| Formula | Space group | System | Method | Result |
|---|---|---|---|---|
| Pd₂HfSi | P6₃/mmc, hexagonal | at the lattice parameters of HfPd₂Al | DFT-PBEsol | DOS within ~0.2 eV of EF 0.607 states/eV per atom |
| InNiBa | P6₃/mmc, hexagonal | - | DFT (LDA) | DOS within ~0.2 eV of EF 0.862 states/eV per atom |
| HfTaS₃Se | P3m1, trigonal | at the lattice parameters of VHfS₃Se | vdW-DF-cx | DOS within ~0.2 eV of EF 0.388 states/eV per atom |
| Nb₇Ta₂ | C2/m, monoclinic | (100) in-plane biaxial strain of +2% | r2SCAN+SOC | DOS within ~0.2 eV of EF 1.362 states/eV per atom |
| VTi₂CN₂ | Cm, monoclinic | - | DFT-PBEsol | DOS within ~0.2 eV of EF 0.791 states/eV per atom; spin polarization near the Fermi level 1.93 %; arithmetic mean of the Voigt and Reuss shear moduli 146.9 GPa; VRH Young's modulus 374.4 GPa; maximum site-projected spin moment 0.054 Bohr magnetons; free-carrier plasma energy averaged over all directions 2.615 eV |
| Pt₃Nb | Pm-3m, cubic | - | LDA+SOC | DOS within ~0.2 eV of EF 1.377 states/eV per atom |
| VSTe | P3m1, trigonal | - | r2SCAN+rVV10 | DOS within ~0.2 eV of EF 0.634 states/eV per atom; spin polarization near the Fermi level 75.35 %; maximum site-projected spin moment 1.469 Bohr magnetons |
| Zr₂HfSc | Cmmm, orthorhombic | - | optB86b-vdW | DOS within ~0.2 eV of EF 1.453 states/eV per atom; average vF 3.542 10⁵ m/s |